First-principles data

r2SCAN meta-GGA predicts that Sn on Si's site next to interstitial C in diamond cubic Si (Fd-3m) (net spin 0 μB at charge 0 and 1 μB at charge -1) (remark: such energies were too low in their lab check) has a vertical photoionization energy for electron emission from charge state -1 of 0.10 eV and a vertical transition energy for radiative hole capture, initial charge state -1 of 0.67 eV. DD-r2SCAN gives the Ba_Hf–Ta_Hf pair in monoclinic HfO₂ (P2₁/c) (spin state with total moment 1 μB for defect charge -2 and 2 μB for defect charge -3) (remark: the spin is unsure; the pair isn't bound at some charges; such values missed their lab check) a vertical photoionization energy for electron emission from charge state -3 of 1.39 eV. HSE06 hybrid DFT gives Os on Ti's site in rutile TiO2 (P42/mnm) (net spin 2 μB at charge 0 and 1 μB at charge -1) (remark: depends on the cell's size; such energies were too low in their lab check) a vertical photoionization energy for electron emission from charge state -1 of 1.33 eV. HISS predicts that bismuth incorporated on the aluminum sublattice in α-alumina (R-3c) (M_tot = 0 μ_B at q = 0, M_tot = 1 μ_B at q = -1) (remark: such values missed their lab check) has a vertical photoionization energy for electron emission from charge state -1 of 3.36 eV, a vertical transition energy for radiative hole capture, initial charge state -1 of 6.08 eV and a vertical optical ionization energy, hole to the valence band, initial charge state 0 of 9.43 eV. HSE06 hybrid DFT predicts that Sb on Y's site in cubic Y2O3 (Ia-3) (on the Y site with 6 O neighbours at a mean 2.28 Å, net spin 1 μB at charge -3 and 0 μB at charge -4) (remark: it has rearranged away from the named sites; one charge is never the lowest (negative U); the same atoms are lower as another defect; such energies were too low in their lab check) has a vertical photoionization energy for electron emission from charge state -4 of 1.65 eV. HISS predicts that P_Si in zircon-type ZrSiO₄ (spin state with total moment 0 μB for defect charge +1 and 1 μB for defect charge 0) (remark: one charge is never the lowest (negative U); such values missed their lab check) has a vertical photoionization energy for electron emission from charge state 0 of 1.84 eV and a vertical transition energy for radiative hole capture, initial charge state 0 of 5.57 eV. HSE06 hybrid DFT predicts that N on O's site in bixbyite In2O3 (Ia-3) (net spin 0 μB at charge +5 and 1 μB at charge +4) (remark: it has rearranged away from the named sites; an unsure charge correction; the same atoms are lower as another defect; the host also self-traps holes; such energies were too low in their lab check) has a vertical optical ionization energy, hole to the valence band, initial charge state +5 of 1.62 eV. HSE06 hybrid DFT gives Zr_Mg in MgO (Fm-3m) (spin state with total moment 1 μB for defect charge +1 and 2 μB for defect charge 0) (remark: such energies were too low in their lab check) a vertical photoionization energy for electron emission from charge state 0 of 1.92 eV and a vertical transition energy for radiative hole capture, initial charge state 0 of 4.62 eV. r2SCAN meta-GGA predicts that the Si_Hf–v_O pair in ordered Hf₀.₅Zr₀.₅O₂ (Pc) (2Hf+1Zr-coordinated O site (mean 2.11 Å), net spin polarization 0 μB in the 0 charge state and 1 μB in the -1 charge state, -1 state taken in its metastable configuration) (remark: it has rearranged away from the named sites; such energies were too low in their lab check) has a vertical photoionization energy for electron emission from charge state -1 of 1.08 eV. HISS gives the C_Si–F_O pair in alpha-quartz SiO₂ (total magnetic moment 1 μB for q = 0 and 0 μB for q = -1, metastable configuration at q = -1) (remark: it has rearranged away from the named sites; such values missed their lab check) a vertical photoionization energy for electron emission from charge state -1 of 3.66 eV and a vertical transition energy for radiative hole capture, initial charge state -1 of 5.31 eV. HSE06 hybrid DFT predicts that Sr_Ga in beta-Ga₂O₃ (C2/m) (at the Ga site with 6 O neighbors (average distance 2.00 Å), spin moment 1 μB in the +2 charge state and 2 μB in the +1 charge state) (remark: the same atoms are lower as another defect; the spin is unsure; may be a broken-symmetry spin state; the host also self-traps holes; such energies were too low in their lab check) has a vertical optical ionization energy, hole to the valence band, initial charge state +2 of 1.77 eV. HSE06 hybrid DFT predicts that Ni_La in hexagonal La₂O₃ (spin state with total moment 6 μB for defect charge +3 and 5 μB for defect charge +2) (remark: the same atoms are lower as another defect; the spin is unsure; the host also self-traps holes; such energies were too low in their lab check) has a vertical optical ionization energy, hole to the valence band, initial charge state +3 of 1.60 eV.